Within DFT-r2SCAN, interstitial hydrogen in a monoclinic HfO2(001) stack between TaN(001) electrodes (depth in electrode 3.3 Å (from interface 1), sheet density 7.5×10¹³ cm⁻²) (remark: one site in one model; includes a wider rearrangement of the stack; not checked against measurements) is found to have an E_f at the electrode's EF (H2 molecule reference) of 0.79 eV.

Reacted HfCl4 (split into Cl3Hf (on Mo and O) and Cl (on Mo)) on (110) surface of molybdenum with a 2×1 superstructure of oxygen in threefold hollows at half-monolayer coverage (surface coverage 0.89 nm⁻²) was studied in r2SCAN on r2SCAN+rVV10 geometries (remark: other products may be lower), where its work function (WF) of the surface with the adsorbed species equals 5.13 eV.

hexagonal LuNiAl (space group P-62m, hexagonal) (relaxed using the r2SCAN functional) was studied in LAK, where its vF (Fermi-surface average) equals 4.81 ×10⁵ m/s.

An O atom (neighbours Ga at 1.84 Å (which has 4 O), Zn at 1.87 Å (4 O), In at 2.09 Å (6 O)) in amorphous InGaZnO_x (In/Ga/Zn molar ratio 4/2/3) (melt-quench model no. 2, without defects, 1 eV smearing, energy calibration from the experimental ZnO peak position) was studied in r2SCAN with half a core hole (remark: not checked against measurements; a learned potential made the glass), where its O K-edge absorption intensity at the top of peak 1 of 2 (as a cross section) equals 0.97 Mb and its O K-edge XANES peak height (absolute cross section, 2nd of 2 peaks) equals 0.95 Mb.

Bis(ethylcyclopentadienyl)ruthenium adsorbed on a full inhibitor layer of butanethiol (bound by BuSH + OH* → C4H9S* + H2O; 3.1 per nm²) on a-Ta2O5 with an OH site density of 4.7 sites/nm² (A = 1.27 nm² per cell) was studied in transition-state theory on optB88-vdW//r2SCAN+rVV10 (remark: not checked against measurements; one patch of a glass that a learned potential made; the slab has a lower form; with estimated vibrations), where its Arrhenius parameter Ea of molecular desorption at 250 °C equals 0.96 eV, its decadic logarithm of the molecular desorption rate constant in s⁻¹ at 150 °C equals 6.8, its decadic logarithm of the molecular desorption rate constant in s⁻¹ at 250 °C equals 9.0 and its decadic logarithm of the molecular desorption rate constant in s⁻¹ at 350 °C equals 10.5.

Within DFT-PBEsol, niobium at the coincidence-lattice interface of molybdenum (110) with the nitrogen-terminated (111) face of TiN (area per solute 0.98 nm², supercell with 14:13 surface cells, rotation angle 0.8°, in-plane strains in TiN of 0.2% and -2.7%) (remark: the same calculation in r2SCAN missed its lab check; an idealized interface, with no sites tried inside the TiN; the fracture surfaces are metastable) is found to have an effect of solute on work of separation, per solute atom, Rice-Wang (positive = cohesion-enhancing, negative = embrittling), Mo-side fracture surface carrying the solute of 0.37 eV.

Within ωB97M-V//r2SCAN+rVV10, the reaction ZnCl2(N2H4)2* + 2 H* (on O) → Zn vacancy holding 2 H + ZnCl2(N2H4)2(g) at a top Zn atom (originally bonded to 3 O) on adsorbate-free wurtzite ZnO(10-10) (surface area of 1.34 nm² per cell) (remark: not checked against measurements; a state may be metastable; the last uptake includes an O atom's return to its site) is found to have a desorption energy of the etching product of 3.61 eV.

Within DFT-r2SCAN, a Si dangling bond (backed by three Si, a model of the Pb1 centre) with added Cl near the interface of SiO2 on (001) silicon (0.7 Å from interface 2 on the Si side) (remark: one site in one model; the site was built around H, so may be tight; a lower structure may be missing; not checked against measurements) is found to have a passivation reaction energy ΔEr (products minus reactants, Cl2 molecules as the atom reservoir, EF at mid-gap of Si) of -2.46 eV and a passivation reaction energy ΔEr (products minus reactants, HCl source, 1/2 H2 by-product, EF at mid-gap of Si) of -1.49 eV.

Within PBE0-D3(BJ), the gas-phase reaction Ti(SiMe3)4 → Ti(SiMe3)3 + SiMe3 is found to have an interatomic distance from titanium to the silicon atom of the leaving ligand in the reactant of 2.682 Å, a Wiberg-Mayer bond order to the leaving group (total) of 0.73, a relaxed force constant of the cleaved bond, before cleavage of 92 N/m, an atoms-in-molecules (AIM) charge on the leaving ligand in the reactant of -0.46 e and a De to unrelaxed fragments of 209 kJ/mol.

N on O's site next to a vacancy of O in monoclinic ZrO2 (space group P21/c) (charge 0, spin 1/2, on the O site with 4 Zr at a mean 2.21 Å and the O site with 3 Zr at a mean 2.09 Å, about C1 symmetry, nucleus: Zr with 6 O at 2.04 to 2.27 Å, with the most spin) was studied in DD-PBE0 on HSE06 geometries (remark: not checked against measurements), where its e²qQ/h (⁹¹Zr) equals -52.3 MHz.

Bis(ethylcyclopentadienyl)ruthenium adsorbed on a full inhibitor layer of acetic acid (bound by AcOH + OH* → C2H3O2* + H2O; 5.4 per nm²), less one molecule per cell, on amorphous Al2O3 with 7.2 OH per nm² (1.11 nm² cell, gas at 10 Pa) was studied in transition-state theory on r2SCAN+rVV10 (remark: not checked against measurements; one patch of a glass that a learned potential made; the reference layer relaxed to a lower form; the slab has a lower form; with estimated vibrations), where its log10(equilibrium coverage) of the molecularly adsorbed species at 250 °C, as a fraction of sites and with reactions neglected equals -7.0.

Within scalar-relativistic ωB97M-V, the isolated neutral Ca–Sc diatomic system (zero of energy at infinitely separated atoms, lowest electronic state obtained) (remark: not checked against measurements) is found to have an interatomic potential energy U(r) at r = 0.5 Å of 896.8 eV, an interatomic potential energy U(r) at r = 0.6 Å of 538.5 eV, an interatomic potential energy U(r) at r = 0.7 Å of 329.3 eV, an interatomic potential energy U(r) at r = 0.8 Å of 200.2 eV, an interatomic potential energy U(r) at r = 0.9 Å of 127.1 eV and an interatomic potential energy U(r) at r = 1 Å of 86.65 eV.